{"formula": "Mn2InB2", "sg": "Cmmm", "xc": "PBE", "ΔH_f [eV per atom]": -0.2}
{"formula": "orthorhombic Na₆SiTe", "sg": "#47", "xc": "PET-OMAD-S (machine-learned potential)", "lowest ω_opt(Γ) (< 0 if imaginary) [1/cm]": -57.99}
{"formula": "tetragonal Ru₃Rh₂Al₅", "sg": "#123", "case": "+1% biaxial strain in the (100) plane", "xc": "PBE", "remark": "doubtful: it includes the strain energy of another functional's geometry", "E_strain [meV/atom]": -3.930}
{"formula": "Ba3Ti3O8", "sg": "C2/m", "case": "+2% uniaxial strain along [100]", "xc": "PBE", "volume [Å³/atom]": 15}
{"formula": "Mg3CdZn2O6", "sg": "Cm", "case": "-1% biaxial strain in the (001) plane", "xc": "PBE", "remark": "doubtful", "direction-averaged hole mass m_h (harmonic mean) [mₑ]": 0.997}
{"formula": "cubic Ba₂YPaO₆", "sg": "#225", "xc": "PBEsol", "calculated energy band gap [eV]": 3.6}
{"formula": "TaCuBr2F", "sg": "Pmmm", "xc": "r2SCAN", "remark": "doubtful", "cell parameter along the c axis [angstrom]": 8.755}
{"formula": "rhombohedral PbPtCl₆", "sg": "#166", "xc": "PBE", "ΔH_f [eV per atom]": -0.7}